monoclinic Cd3 Cu2 O8 Sn3 (#5), neutral Cd on the Sn site ($\mathrm{Cd_{Sn}}$) (site 1 of 2), vs. pure elements, 32 atoms/cell
functional: DFT-PBEsol
formation enthalpy: 1.39 eV